Computed values

a rearranged form of bare monoclinic HfO2(001), after adsorbing 11.4 HBr per nm² (1.05 nm² cell) was studied in r²SCAN+rVV10 (remark: a rebuilt layer, which a real surface needn't reach; from a provisional projection), where its ⟨ICOHP⟩ of Br–Hf bonds, added Br bound to 1 Hf equals -4.39 eV and its average covalent bond order ICOBI between Br and Hf for newly added Br bonded to 1 Hf equals 0.87.